Simulation summary

Within HISS, a Ga vacancy near the interface of pseudomorphic Al0.5Ga0.5N on GaN(0001) (6.2 Å into the GaN from interface 1, the Ga face, (0001), of GaN against Al0.5Ga0.5N, at a site bonded to 4 N) (remark: one site in one model; a metastable level in HSE06; a broken-symmetry spin state; the same calculation in HSE06 missed its lab check) is found to have a defect transition level (+1/0) above E_V of GaN of 1.26 eV.
Within r²SCAN, S on N's site with added H near the interface of SiO2 on the polar faces of GaN (3.9 Å into the GaN from interface 1, the Ga face, (0001), of GaN against SiO2) (remark: one site in one model; one charge is only metastable; the same calculation in HSE06 missed its lab check) is found to have a defect transition level (+2/+1) above E_V of GaN of 2.65 eV.
O vacancy close to the GaN(0001)/Al2SiO5 interface (5.0 Å into the amorphous Al2SiO5 from interface 1, the Ga face, (0001), of GaN against Al2SiO5, at a site bonded to 2 Al + 1 Si) was studied in HSE (remark: one site in one model; a metastable level; this method missed its lab check), where its defect transition level (+1/0) above E_V of GaN equals 1.98 eV, its thermodynamic transition level (+1/0), energy below the conduction band edge of GaN equals 1.23 eV, its (+1/0) charge transition level above the VBM of amorphous Al2SiO5 equals 2.84 eV and its trap depth below the conduction band of amorphous Al2SiO5, +1/0 transition equals 2.88 eV.
Within HSE, an N vacancy with added 2 H near the interface of Al2O3 on GaN(0001) (6.2 Å into the GaN from interface 2, the N face, (000-1), of GaN against Al2O3) (remark: one site in one model; this method missed its lab check) is found to have a defect transition level (+1/-1) above E_V of GaN of 3.20 eV.
a dangling bond on a Ga atom bonded to three N, with S added, near the interface of Si3N4 on the polar orientations of GaN (0.6 Å into the GaN from interface 1, the Ga face, (0001), of GaN against Si3N4) was studied in TASK (remark: one site in one model; a lower structure may be missing; the passivant also bonds to other atoms; its rebonding leaves an atom further out short of a bond; the same calculation in HSE06 missed its lab check), where its defect transition level (+1/-1) above E_V of GaN equals 1.18 eV.
Within r²SCAN, an Al vacancy near the interface of Al0.25Ga0.75N strained in-plane to the GaN(0001) lattice (1.0 Å into the Al0.25Ga0.75N from interface 2, the N face, (000-1), of GaN against Al0.25Ga0.75N, at a site bonded to 4 N) (remark: one site in one model; a metastable level in HSE06; a broken-symmetry spin state; the same calculation in HSE06 missed its lab check) is found to have a defect transition level (+1/0) above E_V of GaN of 0.01 eV.
Within HSE, N vacancy close to the GaN(0001)/HfO2 interface (1.5 Å into the GaN from interface 1, the Ga face, (0001), of GaN against HfO2, at a site bonded to 4 Ga) (remark: one site in one model; a metastable level; the defect moves or rebonds away from this site; includes a wider rearrangement of the stack; not converged with the cell's size; this method missed its lab check) is found to have a defect transition level (+3/+2) above E_V of GaN of 1.89 eV, a thermodynamic transition level (+3/+2), energy below the conduction band edge of GaN of 1.32 eV, a (+3/+2) charge transition level above the VBM of amorphous HfO2 of 2.96 eV and a trap depth below the conduction band of amorphous HfO2, +3/+2 transition of 2.59 eV.